First-principles data

formula	space group	system	method	valence band maximum below the vacuum level [eV]
AlSc₂N₃	No. 139	(0 0 1) surface, 13.1 Å thick	DFT (PBEsol)	2.87
B3 AlP	-	(1 1 0) surface, 13.6 Å thick	r2SCAN meta-GGA	6.00